DFT results

Mg at the (11-21)[1-100] symmetric tilt grain boundary in hcp Ru, substituting for Ru 1.9 Å from the boundary plane, one solute atom per 0.84 nm²; DFT-r2SCAN (remark: this method missed its lab check); segregation energy from a substitutional site in bulk Ru (negative if bound): -0.41 eV